{"compound": "KAs2F7", "space_group": "Fmm2", "method": "DFT-HSE06", "calculated lowest direct bandgap [eV]": 5.59}
{"compound": "cubic CuIr2S4", "method": "DFT-r2SCAN", "crystal density [g/cc]": 8.00, "E_compound − E_competing phases [meV atom⁻¹]": -42, "E_coh per atom [eV per atom]": 4.77, "density of states at the Fermi energy [per eV per atom]": 0.56, "experimental value": "density = 7.84 g/cm³ (cuproiridisite)"}
{"compound": "KNaBe2F6", "space_group": "P-1", "method": "r²SCAN+rVV10", "mean atomic volume [Å^3/atom]": 13.8}
{"compound": "Tl2BiClF4", "space_group": "P4/mmm", "method": "DFT-HSE06", "calculated lowest direct bandgap [eV]": 3.33}
{"compound": "Hf(TeO3)2", "space_group": "P3", "method": "DFT (LDA)", "mean atomic volume [Å^3/atom]": 14.0}
{"compound": "Rb2TiOCl4", "space_group": "P4mm", "method": "r²SCAN, of the electrons alone, at long wavelengths", "n_max − n_min": 0.028, "RI": 1.657}
{"compound": "ordered Cs0.5Rb0.5Br3", "space_group": "I422", "method": "DFT-HSE06", "calculated E_gap [eV]": 3.11}
{"compound": "ScAl2Te4", "space_group": "R-3m", "system": "element: Te", "method": "r²SCAN, with a core hole", "site-averaged tellurium 3d5/2 XPS binding energy calculated with a core hole [eV]": 573.65, "span of 3d5/2 XPS binding energies over all tellurium sites [eV]": 0.77}